Within HSE06, C10H6N8 (space group P2_1/c) is found to have a calculated band gap of 2.6 eV.
Within HSE06, K2CN2 (space group C2/m) is found to have a calculated band gap of 4.6 eV.
Within r2SCAN, FeNa4O4 (space group P-1) is found to have a calculated band gap of 1.1 eV.
Within HSE06, Au2NiMg (space group P4/mmm) is found to have a calculated band gap of 0.0 eV.
Fe2CeF8 (space group Cm) was studied in r2SCAN+U, where its calculated band gap equals 0.3 eV.
Au5Rb7O2 (space group Immm) was studied in HSE06, where its calculated band gap equals 1.6 eV.
USc3S6 (space group P2_1/m) was studied in HSE06, where its calculated band gap equals 0.5 eV.
Within r2SCAN, Y6P5Te (space group C2/m) is found to have a calculated band gap of 0.0 eV.
PbUO8Se2 (space group Pmc2_1) was studied in HSE06, where its calculated band gap equals 3.5 eV.
Within HSE06, SrSmAlO4 (space group I4mm) (remark: 4f levels left out) is found to have a calculated band gap of 4.9 eV.
Within HSE06, U2AcK3Te6 (space group C2/m) is found to have a calculated band gap of 0.9 eV.
K3H2At3 (space group P-1) was studied in HSE06, where its calculated band gap equals 4.3 eV.
CdAgRb2Br5 (space group Cmc2_1) was studied in HSE06, where its calculated band gap equals 3.1 eV.
Within HSE06, TaNbO2N2 (space group C2/m) is found to have a calculated band gap of 3.0 eV.
PuGdSe2 (space group R-3m) was studied in r2SCAN+rVV10, where its calculated band gap equals 0.0 eV.
SnCs6Cl8 (space group R-3) was studied in r2SCAN+rVV10, where its calculated band gap equals 4.1 eV.
Within HSE06, V3CrS6 (space group P6_322) is found to have a calculated band gap of 0.0 eV.
CdSrAsF (space group P4/nmm) was studied in r2SCAN, where its calculated band gap equals 1.4 eV.
Within HSE06, PaAc3Cs3S8 (space group R-3m) is found to have a calculated band gap of 2.0 eV.
Within HSE06, C20H16Cl2O4S2 (space group P-1) is found to have a calculated band gap of 4.1 eV.
Within r2SCAN+U+rVV10, C14H18Co2N2O14 (space group P-1) is found to have a calculated band gap of 2.8 eV.
Ni4Ti3Sb4 (space group I-42m) was studied in r2SCAN, where its calculated band gap equals 0.7 eV.
Within HSE06, NpLa2N4 (space group Pbam) is found to have a calculated band gap of 2.1 eV.
Within HSE06, VSbSe (space group C2/m) is found to have a calculated band gap of 0.0 eV.